A substitutional Li impurity at the Al site (Li_Al) in wurtzite AlN (charge 0, spin 1, about Cs symmetry, nucleus: Li with 4 N at 1.90 to 2.29 Å, part of the defect, 2.2 Å from the atom with the most spin) was studied in PBEsol on HSE06 geometries, where its isotropic ⁷Li hyperfine coupling a equals -5.35 MHz, its axial ⁷Li hyperfine coupling b (A∥ = a + 2b) equals -0.80 MHz, its quadrupole coupling eQVzz/h of ⁷Li equals 0.34 MHz and its net spin on the atom (in its Voronoi cell) equals 0.057 electrons. MoBr4 adsorbed on Si-terminated Mo3Si(110) precovered with 14.8 H per nm² (1.35 nm² cell) was studied in rev-vdW-DF2 (remark: the layer rearranges into a higher form than its reference, and a lower one may exist; an adsorbed state may be short-lived), where its net Bader charge on the adsorbate equals -1.04 e, its work function change on adsorption equals -0.29 eV and its highest harmonic wavenumber of the adsorbate equals 231 cm-1. Within r2SCAN on HSE06 geometries, a substitutional Cu impurity at the Si site (Cu_Si) in 3C-SiC (F-43m, #216) (3C polytype, charge +1, spin 1, about C3v symmetry, nucleus: Si with 4 C at 1.87 to 1.89 Å, 3.11 Å from the atom with the most spin, mean of 6 alike) is found to have a net spin on the atom (in its Voronoi cell) of 0.010 electrons. Within PBEsol with a finer k-mesh on r2SCAN+rVV10 geometries, WZ Al0.67Sc0.33N(0001) between (0001)-oriented ruthenium plates with no voltage across them (8 cation planes thick, ordered alloy with zigzag chains of the rarer cation, hcp Ru strained to fit the film, abrupt single-domain model, with 1/3 N added for each outermost cation at its top interface, at the top electrode) (remark: the same calculation in r2SCAN+rVV10 missed its lab check; includes any change in the interface's bonding) is found to have a change in the electron barrier on polarization switching (pointing away from the electrode minus toward it) of 0.05 eV. Within HSE, Ca on Ga's site next to a vacancy of O in β-Ga2O3 (C2/m) (on the O site with 3 Ga neighbours at a mean 1.91 Å and the Ga site with 6 O neighbours at a mean 2.00 Å, net spin 0 μB at charge +1 and 1 μB at charge 0) (remark: one charge is never the lowest (negative U); one vibration describes it poorly; such values missed their lab check) is found to have a Huang Rhys factor (charge +1, from the geometry of charge 0) of 94, an effective phonon energy (charge +1, along the +1/0 configuration coordinate) of 19 meV and an effective phonon energy (charge 0, along the +1/0 configuration coordinate) of 24 meV. phosphorus diffusing along a symmetric Σ3 (111)[1-10] tilt boundary in FCC rhodium was studied in GGA-PBEsol (remark: the same calculation in r2SCAN missed its lab check), where its energy of the substitutional P above the most stable state of P there equals 0.00 eV, its energy of the pair of substitutional P and a vacancy on Rh sites above the most stable state of P there equals 1.52 eV and its energy of the P interstitial or interstitialcy above the most stable state of P there equals 1.50 eV. Within harmonic transition-state theory on RPBE//rev-vdW-DF2, decomposition of adsorbed Ir(CH2CHCH2)3 to adsorbed Ir(CH2CHCH2)2 and adsorbed CH2CHCH2 on Ir(111) with 7.4 preadsorbed O atoms per nm² (surface cell area 1.61 nm²) (remark: may be too fast, as any rise to the separated fragments isn't counted; the reactant is unbound in this method, so this means little) is found to have a log10 of the forward rate constant in s⁻¹ (200 °C) of 5.8, a log10 of the forward rate constant in s⁻¹ (300 °C) of 7.0 and a log10 of the forward rate constant in s⁻¹ (400 °C) of 7.7. An Al atom (bonded to 3 Cl, and to O of the surface) of intact adsorbed AlCl3 on α-quartz SiO2(0001) with Si–O–Si bridges closing the surface and no hydroxyls (at a coverage of 0.70/nm²) was studied in PBEsol ΔSCF on r2SCAN+rVV10 geometries (remark: not checked against measurements), where its core-level Al 2p3/2 binding-energy shift (relative to Al bonded to 3 Cl in gaseous AlCl3) equals -1.85 eV. Within r²SCAN, an O atom (bonded to 2 In, 1 Ga and 1 Zn; 3.12 Å from the defect) at an O vacancy (charge +2; the missing O was bonded to 2 Ga and 2 Zn; nearest metals Ga at 2.1 Å, Zn at 2.2 Å, Zn at 2.3 Å, Ga at 2.4 Å and In at 3.4 Å) in melt-quenched amorphous InGaZnO4 (quench rate 3 K/ps) (remark: not checked against measurements; a learned potential made the glass; without the cell's charged background, about 0.2 eV higher per unit of positive charge; with the core hole its sign may differ) is found to have an initial-state O 1s binding-energy shift (relative to its element's mean in the defect-free film) of 0.63 eV and an initial-state O 1s binding-energy shift (relative to the same atom without the defect) of 0.32 eV. the reaction Si(CH3)3(N(C(CH3)(NCH3))(CH3))* → Si(CH3)2(N(C(CH3)(NCH3))(CH3))* + CH3* on Ni(111) was studied in harmonic transition-state theory on r2SCAN+rVV10//rev-vdW-DF2 (remark: the same calculation in rev-vdW-DF2 missed its lab check on barriers), where its log10 of the forward rate constant in s⁻¹ (200 °C) equals 3.3, its log10 of the forward rate constant in s⁻¹ (300 °C) equals 4.9, its log10 of the forward rate constant in s⁻¹ (400 °C) equals 6.0, its log10 of the backward rate constant in s⁻¹ (300 °C, per site at unit coverages) equals -2.9 and its log10 of the reaction probability per collision from the gas (300 °C) equals -0.6. the gas-phase reaction CH2CNCCH → CH2CN + CHC was studied in a collision-limit estimate on CCSD(T)//PBE0-D3(BJ) with Lindemann falloff (remark: not checked against measurements), where its log10 of an upper bound on the rate constant in s⁻¹ (300 °C, in 100 Pa of N2) equals -12.8. Within ωB97M-V//ωB97X-D3(BJ), BHCl2(g) + BH3(g) → 2 BH2Cl(g) (remark: not checked against measurements; no saddle was found, and the real rate may be far lower) is found to have a log10 of an upper bound on the reaction probability per collision (400 °C, high-pressure limit) of -0.1. Within r2SCAN+rVV10, a shorted ferroelectric capacitor with P4mm PbZr0.5Ti0.5O3(001) meeting the terminal Ir plane of IrAl(001) at both interfaces (17 cation planes thick, ending in PbO, ordered alloy, CsCl-type IrAl strained to fit the film, abrupt single-domain model, at the interface that the polarization points away from) (remark: not checked against measurements; the electrode is strained by up to 5.7%) is found to have an areal density of contacts from the film's O to the electrode's Ir of 6.3 per nm², a shortest length of contacts from the film's O to the electrode's Ir of 1.92 Å, a mean length of contacts from the film's O to the electrode's Ir of 1.95 Å, an areal density of contacts from the film's Pb to the electrode's Ir of 6.3 per nm², a shortest length of contacts from the film's Pb to the electrode's Ir of 2.66 Å and a mean length of contacts from the film's Pb to the electrode's Ir of 2.66 Å. A Si atom (in SiH; bonded to H, and to 4 W of the surface) of the adsorbed product of the step SiH3* → SiH2* + H* (earlier: SiH4 dissociates at its bond to H) on pristine W(110) (at a coverage of 0.88/nm²) was studied in r2SCAN ΔSCF on r2SCAN+rVV10 geometries (remark: not checked against measurements; the product may have lower forms), where its core-level Si 2p3/2 binding-energy shift (relative to Si bonded to 4 H in gaseous SiH4, after adding the adsorbate-free surface's work function) equals -2.95 eV, its initial-state part of the Si 2p3/2 shift (relative to Si bonded to 4 H in gaseous SiH4, after adding the adsorbate-free surface's work function) equals 1.00 eV and its final-state (screening) part of the Si 2p3/2 shift (relative to Si bonded to 4 H in gaseous SiH4, after adding the adsorbate-free surface's work function) equals -3.95 eV. Vacancy-assisted vanadium migration in Al3 Ni2 (P-3m1, #164) (substitutional on the Ni site, paired with a Ni vacancy, chemical potentials limited by the elemental phases or spontaneous vacancy formation, competing compounds neglected) was studied in optB86b-vdW on r2SCAN geometries (remark: the same calculation in r2SCAN missed its lab check; an upper bound; diffusion in real samples may be far faster), where its activation energy of diffusion with equilibrium vacancies (Ni-rich) equals 3.56 eV and its activation energy of diffusion with equilibrium vacancies (Al-rich) equals 2.01 eV. CH3CH2I adsorbed on Mo(110) precovered with 1.1 PhMe per nm² (1.75 nm² cell) was studied in RPBE//rev-vdW-DF2 (remark: the same calculation in rev-vdW-DF2 missed its lab check on clean surfaces), where its adsorption energy (negative if bound) equals -0.41 eV. Within r2SCAN+rVV10, the reaction OH* + MeOH → OMe* + H2O (surface group's replacement) on hydroxylated C-type (bixbyite) Y2O3(111) with 3.1 bridging OH per nm² (1.94 nm² supercell) is found to have a zero-point correction to the activation barrier (from the adsorbed state) of -0.07 eV, a zero-point correction to the transition-state energy (relative to the separated reactants) of -0.06 eV and a zero-point correction to the adsorption energy before reaction of 0.02 eV. P-3m1 HfS2 doped with 6.2×10^20 cm^-3 N on S sites (2.08% substitution) (bulk layered structure, periodically repeated neutral impurities, r2SCAN+rVV10 lattice of the pure host, spin-orbit coupling not included) was studied in r2SCAN on r2SCAN+rVV10 geometries (remark: not checked against measurements), where its dopant scattering potential for holes (rms matrix element times cell volume, between states 0.58 Å⁻¹ apart and 0.04 eV from the band edge) equals 29 eV Å³. Within r²SCAN, an In atom (with a share of the trapped electrons; neighbours O at 2.09, 2.10, 2.21 and 2.29 Å; nearest metal In at 2.97 Å; 1.62 Å from the defect) at an O vacancy (charge 0; the missing O was bonded to 4 In; nearest metals In at 1.6 Å, In at 1.9 Å, In at 2.0 Å, In at 2.7 Å and In at 3.6 Å) in amorphous In-Ga-Zn oxide (In:Ga:Zn = 4:1:1) (remark: not checked against measurements; a learned potential made the glass; with the core hole its sign may differ) is found to have an initial-state In 1s binding-energy shift (relative to its element's mean in the defect-free film) of 0.36 eV and an initial-state In 1s binding-energy shift (relative to the same atom without the defect) of 0.52 eV. Within r2SCAN-D4//ωB97X-D3(BJ), the gas-phase reaction Mo(MeCp)(CO)(NO) + SiH3NHSiH3 → MoH(N(SiH3)2)(MeCp)(CO)(NO) (second reactant: a molecular model of an imide bridge; surface modeled: silicon nitride) (remark: not checked against measurements) is found to have an activation enthalpy at 298 K (from separated reactants, singlet path) of -44.2 kJ/mol. Within rev-vdW-DF2, SiHCl2 adsorbed on the Ni/Si-terminated (111) surface of NiSi precovered with 1.9 Me-amd per nm² (1.54 nm² cell, Me-amd: N,N'-dimethylacetamidinate) (remark: the layer rearranges into a higher form than its reference, and a lower one may exist; the search may have missed a lower arrangement of the layer) is found to have a net Bader charge on the adsorbate of -0.46 e, a work function change on adsorption of -0.04 eV and a highest harmonic wavenumber of the adsorbate of 2126 cm-1. Within GGA-PBEsol, the Zr–vacancy pair moving on the Ta sublattice in rock-salt TaC (Fm-3m, #225) (path: the lowest for long-range travel) (remark: a rival form or path lies close; not checked against measurements) is found to have a migration volume (positive if pressure raises the barrier) of 7.3 Å³, a slope of the migration barrier with tensile biaxial strain in the (001) plane (minimum over orientations) of -484 meV/%, a slope of the migration barrier with tensile biaxial strain in the (001) plane (maximum over orientations) of -150 meV/%, a slope of the migration barrier with tensile strain under uniaxial stress along [100] (minimum over orientations) of -208 meV/% and a slope of the migration barrier with tensile strain under uniaxial stress along [100] (maximum over orientations) of 79 meV/%. an O vacancy near the interface of amorphous SiO2 on β-Ga2O3(-201) (5.1 Å into the amorphous SiO2 from interface 1, total charge 0, reaction: Si-Si + H2O → Si-OH + H-Si) was studied in RPBE (remark: one path at one site in one model; an end point may not be fully relaxed; the path dips below its end; not checked against measurements), where its reverse barrier equals 2.07 eV and its reaction energy (final less initial state) equals -1.16 eV. A Zn atom (neighbours O at 1.92, 1.93 and 1.94 Å; H at 1.76 Å; nearest metal Zn at 3.12 Å; 1.76 Å from the defect) at an O vacancy holding two H (charge +2; as one H on metal and a hydroxyl; the missing O was bonded to 2 In, 1 Ga and 1 Zn; nearest metals Zn at 2.0 Å, In at 2.2 Å, In at 2.3 Å, Ga at 2.5 Å and In at 3.4 Å) in In-Ga-Zn oxide (amorphous, 1:2:1 metal atomic ratio) was studied in r2SCAN ΔSCF (remark: not checked against measurements; a learned potential made the glass; without the cell's charged background, about 0.2 eV higher per unit of positive charge), where its core-level Zn 2p binding-energy shift (relative to its element's mean in the defect-free film) equals 0.19 eV. Within LC-ωPBE-D3(BJ)/SMD//B3LYP-D4, neutral hydrolysis in water of the Zr–O bond in the Zr silicate cluster model Zr(OSiH3)2(OH)–OSiH3 (hydrolysis pathway, in pure water, 3 extra water molecules treated explicitly) (remark: this method missed its lab check; the metal has fewer neighbors than in many solids, so may react far more easily than its film; the metal may hold too few waters; ωB97M-V's barriers on metals are below measured ones; forms with a further bridge, which can be much lower, were left out) is found to have a Gibbs energy barrier at 25 °C (largest rise from the reactants or any minimum reached first) of 47.6 kJ/mol and a log10 of the Eyring rate per bond in s⁻¹ (25 °C, in pure water) of 4.5. Within harmonic transition-state theory on rev-vdW-DF2, the reaction Rh(CH2CHCH2)(CO)2* → Rh(CH2CHCH)(CO)2* + H* on Si-terminated MnP-type RhSi(011) (axes b < a < c) precovered with 7.6 I per nm² (1.58 nm² cell) (remark: this method missed its lab check on clean surfaces' barriers; an adsorbed state may be short-lived; the layer rearranges into a higher form than its reference, and a lower one may exist; only an estimate, as no saddle converged; may be too fast, as any rise to the separated fragments isn't counted) is found to have a log10 of the forward rate constant in s⁻¹ (200 °C) of -17.4, a log10 of the forward rate constant in s⁻¹ (300 °C) of -12.7 and a log10 of the forward rate constant in s⁻¹ (400 °C) of -9.4. A substitutional Nb impurity at the Au site (Nb_Au) in Al2 Au1 (Fm-3m, #225) was studied in PBEsol on r2SCAN geometries (remark: not checked against measurements), where its solution energy (against bulk Nb and bulk Au) equals 3.94 eV. The Cd-N pair (Cd_Ga–N_P) in zinc-blende GaP (charge -1, atom: Ga with 1 N at 1.99 Å and 3 P at 2.39 to 2.42 Å, 2.0 Å from the defect) was studied in r2SCAN ΔSCF (remark: such values missed their lab check, which had only other elements; one k-point can split like atoms by about 0.3 eV), where its core-level Ga 2p binding-energy shift (relative to the perfect crystal) equals -0.15 eV, its initial-state part of the Ga 2p shift (relative to the perfect crystal) equals -0.30 eV and its final-state (screening) part of the Ga 2p shift (relative to the perfect crystal) equals 0.15 eV. The reaction O-H* + Zr(NMe2)4 → O-Zr(NMe2)3* + HNMe2 (first ligand exchange) on amorphous HfO2 with 6.7 OH per nm² (1.19 nm² cell) was studied in HSE06-D3(BJ)//r2SCAN+rVV10 (remark: r2SCAN+rVV10 missed its lab check on barriers; no saddle was found; one patch of a glass that a learned potential made; the barrier from the intact adsorbed state is unknown), where its overall barrier (largest rise from any state to a later one, desorption included) equals 0.74 eV. V_O–S complex near the a-La2O3/a-SiO2 interface (z = 0.5 Å into amorphous La2O3, with z = 0 at interface 1) was studied in HSE (remark: one site in one model; a metastable level; includes a wider rearrangement of the stack; this method missed its lab check), where its transition level above valence band of amorphous La2O3 (+2/+1) equals 2.49 eV. A C atom (in C4H12NSi; bonded to 3 H and C; one of 2 alike) of the adsorbed product of the step O-H* + SiH2(NEt2)2 → O-SiH2(NEt2)* + HNEt2 on OH-terminated anatase TiO2(001) (4.7 terminal OH nm⁻²) (at a coverage of 0.78/nm²) was studied in HSE06 ΔSCF on r2SCAN+rVV10 geometries (remark: its lab check passed, but had no case like this; the real surface's full reconstruction is left out; the product may have lower forms), where its core-level C 1s binding energy (from the vacuum level of the adsorbate-free surface, calibrated to one measured line) equals 289.85 eV. SiH(OH)2-SiH3 + HF2⁻ + NH4⁺ (aqueous Si–Si cleavage, Si cluster model) (3 additional explicit water molecules, 1 M preassociated etchant, associative pathway) was studied in r2SCAN-D4/SMD//B3LYP-D4 (remark: this method missed its lab check; the change with temperature is unreliable), where its log10 of the Eyring rate per bond in s⁻¹ (80 °C, 1 mol/L of preassociated etchant) equals 3.1.